At the r²SCAN level, NbRh in Pmma shows an ε″ (interband, 3 eV) of 20 and an ε″ (interband, 5 eV) of 14.